Simulation summary

| compound | symmetry | system | observed | theory | remark | result |
|---|---|---|---|---|---|---|
| tetragonal Cu1 In1 Pt2 | P4/mmm, No. 123 | +2% strain along the [100] axis, no transverse cell relaxation | - | PBE | - | average nearest-neighbor distance 2.795 Å; minimum distance from Pt to its nearest neighbors 2.795 Å; longest Pt bond length in the first coordination shell 2.906 Å |
| rhombohedral C3 Si2 Ta3 W2 | R3m, No. 160 | - | - | PET-OMAD-S (machine-learned potential) | - | ΔE_f -0.31 eV per atom |
| rhombohedral ordered Al0.2Ga0.8P0.6As0.4 | R3m, No. 160 | - | - | AM05 | - | cell volume per atom 21.7 A^3/atom |
| orthorhombic strontium magnesium tetrafluoride | Cmc21, No. 36 | - | - | SevenNet-0 (machine-learned potential) | - | ΔE_f -3.69 eV per atom |
| rock-salt MgS | Fm-3m | +1.5% biaxial strain in the (111) plane | - | PBE | - | conduction-band effective mass 0.35 m0 |
| rhombohedral ordered Ga0.5Al0.5P0.5Sb0.5 | R3m, No. 160 | (0001)-plane biaxial strain: -2.25%, cell clamped out of plane | - | PBEsol | - | E(ε) − E(0) 12.03 meV atom⁻¹; half-trace of the in-plane stress tensor (compression negative) -3.692 GPa |
| cubic scandium monoarsenide | Fm-3m, No. 225 | lattice fixed to that of ScSb | - | PBE | without LO-TO splitting | top zone-centre optical mode 125 cm⁻¹ |
| tetragonal Al3 As2 Sb1 | I-4m2, No. 119 | +2% equibiaxial strain in (001) | - | GW (G0W0 from PBE) | - | calculated minimum vertical band gap 1.693 eV |
| tetragonal Al2 Nb1 | I4/mmm, No. 139 | - | - | r2SCAN | - | cell volume per atom 16.3 A^3/atom |
| stannous sulfide | - | two-dimensional crystal, lattice fixed to that of SnSe | - | SCAN | - | CBM depth below vacuum 3.37 eV |
| tetragonal Al2 Bi1 Sb1 | P4mm, No. 99 | - | - | PBE+D3(BJ) | - | cell volume per atom 26.6 A^3/atom |
| orthorhombic C3 Hf2 Ta1 | Immm, No. 71 | lattice fixed to that of TaTi2C3 | - | PBE | - | mean density of states in a window of roughly ±0.2 eV centred on E_F 0.217 states/eV per atom |
| InAl3O6 | R-3 | - | - | MACE-MPA-0 (machine-learned potential) | - | cell volume per atom 9.8 A^3/atom |
| hexagonal zinc monosulfide | P63mc, No. 186 | +3% equibiaxial strain in (0001) | - | PBEsol | - | (0001) out-of-plane strain -1.765 % |
| AuCu3-type LuGa3 | - | under uniaxial strain of +1.5% in the [111] direction | unstrained LuGa3 (Pm-3m): band gap 0 eV (a metal, no gap) | BLYP | - | calculated band gap 0.00 eV |
| orthorhombic As2 In3 N1 | Imm2, No. 44 | - | - | r2SCAN | - | unit-cell parameter a 4.042 Å; b 12.26 Å; length of lattice vector c 5.678 Å; ρ_calc 5.998 g/cm³; average nearest-neighbor distance 2.338 Å |